DFT results

rev-vdW-DF2 gives Pt3Cu16Au2Zn3 (C2, monoclinic) (pair in the far arrangement) a density of states within about 0.4 eV of the Fermi level of 0.343 states/eV per atom. HSE06 hybrid DFT gives MgTi2C (P6_3/mmc, hexagonal) a density of states within about 0.4 eV of the Fermi level of 0.509 states/eV per atom. r2SCAN+SOC predicts that Pd8In2Bi (P4/mmm, tetragonal) has a density of states within about 0.4 eV of the Fermi level of 0.405 states/eV per atom. OFR2 gives Zn substituting for Cu (site 1 of 3) in Cu5In (Cmmm) (1 in 30) a density of states within about 0.4 eV of the Fermi level of 0.306 states/eV per atom. HSE06 hybrid DFT predicts that Ge substituting for Al in YAu2Al3 (P6/mmm) (1 in 18) has a density of states within about 0.4 eV of the Fermi level of 0.257 states/eV per atom. BEEF-vdW gives the point defect Ge_Co (q = 0) in CaCoCuGe2 (I-4m2, tetragonal) (25-atom simulation cell) a density of states within about 0.4 eV of the Fermi level of 0.544 states/eV per atom, a spin polarisation near the Fermi level of -12.89 % and a largest spin moment on one atom of 0.507 μB. r2SCAN+D3(BJ)-ATM gives the point defect B_C (next to 3 Mo and 3 Ti) in Ti2MoC2Si (P-6m2, hexagonal) (1 out of 16) (remark: doubtful: the cells may differ in a second way, such as a distortion that only some of them made, so their differences needn't come from the stated change) a density of states within about 0.4 eV of the Fermi level of 0.375 states/eV per atom. TM gives Sc4SiTe3 (P2/c, monoclinic) a density of states within about 0.4 eV of the Fermi level of 0.450 states/eV per atom.